First-principles data

[PBEsol] KLiLu2O4 (space group R3m), compare: mixture: volume in PBEsol = 13.71 Å³ per atom, formation energy in PBEsol = -2.864 eV per atom
[PBEsol] NbAsO5 (space group P-1), compare: structure: volume in PBEsol = 10.58 Å³ per atom, formation energy in PBEsol = -1.917 eV per atom